Calculated properties

compound; space group; system; functional; remark; result; measured
In2Ca2Se5; P-3m1; -; rev-vdW-DF2; -; average volume per atom 28.8 Å3/atom; -
Nb2Cu; P4/nmm; -; HSEsol; -; calculated band-gap energy 0.00 eV; -
LiNbO3-type magnesium metatitanate; R3c; +2% uniaxial strain along [11-20]; DD-r²SCANH; -; calculated direct gap Eg,dir 5.994 eV; unstrained MgTiO3 (R-3): band gap = 3.7 eV (298 K)
Ge2Bi2Te3Se3; Cm; -; r²SCAN+D3(BJ); -; average electron effective mass 0.14 mₑ; -
LiBa2O3; Immm; -; GAM; -; enthalpy of formation -1.76 eV atom⁻¹; -
Al3InSb4; P3m1; -; PET-OMat-S (machine-learned potential); -; average volume per atom 31.8 Å3/atom; -
ScLaC; Pmmn; -; r2SCAN; doubtful; unscreened plasma energy averaged over polarisation directions 1.831 eV; -
MoTiSSe3; P3m1; -; rVV10; -; bulk modulus B 46 GPa; -
Rb6Cs2TeSe3; Fmm2; -; PBEsol; -; "direction-averaged hole mass mh (harmonic mean) 2.017 mₑ; G_Hill 5.96 GPa; aggregate Young's modulus Y (VRH) 15.69 GPa; maximum zone-centre vibrational frequency of the computational cell 101.0 cm-1; CsRb3Te2–CsRb3Se2 mixing energy (P-4m2 endmembers as reference) 4.648 meV/atom; νH 0.315"; -
Cd4MgSeTe4; R3m; -; rev-vdW-DF2; -; average volume per atom 34.5 Å3/atom; -
Mg2CdZn2O5; R3m; -; r2SCAN; without LO-TO splitting; top zone-centre optical mode 649 cm-1; -
KLiZn3O4; Cm; -; HSE06; -; calculated band-gap energy 3.34 eV; -
NbTaHf2Ge2; Immm; -; PBEsol+DMFT; -; "max. long-lived d moment (PM state) 0.048 μB; maximum instantaneous local moment of a d shell 1.688 μB; quasi-particle mass in units of the bare band mass 1.023"; -
AgNb5; Cmmm; +1.5% uniaxial strain along [100]; PBEsol; -; "density of states within about 0.2 eV of the Fermi energy 0.949 states/eV per atom; energy relative to the unstrained structure 1.876 meV/atom; uniaxial stress σ (positive in tension) 2.491 GPa"; -
MgScHf2N; P4/mmm; -; PBEsol; -; "ρλ figure of merit for basal-plane transport 15.58 10⁻¹⁶ Ω m²; ρλ product along [001] 13.82 10⁻¹⁶ Ω m²; νH 0.227; longitudinal sound speed in the polycrystalline material 5.382 km s⁻¹; polycrystalline transverse sound velocity 3.199 km s⁻¹; Debye temperature derived from elastic moduli 406.8 K"; -
CuCo3NbTa; R3m; -1.5% biaxial strain in the (0001) plane; PBEsol; without LO-TO splitting; top zone-centre optical mode 398 cm-1; -
AgW2Ta2; I4/mmm; -; MACE-MPA-0 (machine-learned potential); doubtful: it relaxed to a cell whose proportions differ from the given one's by over 8%; "G_Hill 64.59 GPa; aggregate Young's modulus Y (VRH) 174.0 GPa; stiffness matrix element C11 302.3 GPa; stiffness matrix element C12 143.6 GPa; stiffness matrix element C13 158.4 GPa; stiffness matrix element C33 207.1 GPa"; -
CaYZn2Ga4; Amm2; -; PET-OMat-S (machine-learned potential); -; enthalpy of formation -0.43 eV atom⁻¹; -
Mg2SnPbS2Se2; Cm; +1% uniaxial strain along [001]; PBEsol; doubtful; "mean clamped-ion dielectric constant 10.87; long-wavelength index of refraction (isotropic average) 3.296"; -
La2BaS4; Fd-3m; -; r²SCAN+D4; -; direction-averaged hole mass mh (harmonic mean) 1.047 mₑ; -
MgZnSe2; P3m1; at 3 GPa; r2SCAN; -; "average lattice thermal conductivity at 300 K 12.83 W/m-K; κph(300 K) perpendicular to the c axis 13.81 W/m-K; κph ∥ c at 300 K 10.88 W/m-K; Tr(κL)/3 at 300 K with zero isotopic mass variance 13.62 W/m-K"; -
ZnCdMgS3; R3m; +2% uniaxial strain along [11-20]; r2SCAN; -; εs 8.2; -
Zn5CdS4Se2; P3m1; -; r2SCAN; -; "minimum optical phonon frequency ω_min at the Γ point (imaginary modes negative) 31.38 cm-1; average lattice thermal conductivity at 300 K 9.125 W/m-K; κph(300 K) perpendicular to the c axis 10.33 W/m-K; Tr(κL)/3 at 300 K with zero isotopic mass variance 9.473 W/m-K"; -
Ba2Cu2STeSe; Cm; +2% biaxial strain in the (001) plane, other dimensions held; HSE06; without LO-TO splitting; top zone-centre optical mode 239 cm-1; -